| compound | case | theory | shortest bond from adsorbate N to surface Cu [Å] |
|---|---|---|---|
| (3-aminopropyl)triethoxysilane adsorbed on bare Cu(111) | adsorbed without dissociation, 0.67/nm² | rev-vdW-DF2 | 2.12 |